compound	case	functional	intrinsic atomic orbital charge on Mg [e]	intrinsic atomic orbital charge on the H3SiO4 ligand [e]	intrinsic atomic orbital charge on the hydroxide ligand [e]	mean intrinsic atomic orbital charge per water ligand [e]	intrinsic atomic orbital charge on the most positive H [e]
water-solvated [Mg(H3SiO4)(OH)(H2O)4] complex	octahedral, singlet, ligand bound by 1 O, protonated at O ×3; ligand, in any protonation state: silicate	ωB97M-V/SMD//B3LYP-D4 with no outer waters	1.65	-1.01	-0.73	0.02	0.430